Computed values

Al2Sc5P7 (C2/m, monoclinic)
functional: r²SCAN
shortest P nearest-neighbour distance: 2.482 Å
longest center-to-vertex distance in the P coordination polyhedron: 2.687 Å

Ga2AsP (Cm, monoclinic)
functional: GGA-PBEsol
shortest P nearest-neighbour distance: 2.344 Å
longest center-to-vertex distance in the P coordination polyhedron: 2.371 Å